At the r2SCAN+rVV10 level, Cs2NaLuI6 (Fm-3m) shows a cesium 5p occupation number per atom of 6.0, an occupied Cs 5p band center relative to the valence band maximum of -7.50 eV, a lutetium 5d occupation number per atom of 1.9, a lutetium 4f occupation number per atom of 14, an occupied Lu 4f band center relative to the valence band maximum of -4.28 eV and an iodine 5p occupation number per atom of 5.5. At the r²SCAN level, CaLaPdGa (F-43m) shows a lanthanum 5d occupation number per atom of 2.4, a barycentre of the filled part of the La 5d band referenced to the Fermi energy of -1.86 eV, a lanthanum 4f occupation number per atom of 0.2, a barycentre of the filled part of the La 4f band referenced to the Fermi energy of -1.52 eV, a palladium 4d occupation number per atom of 9.4 and a barycentre of the filled part of the Pd 4d band referenced to the Fermi energy of -2.74 eV.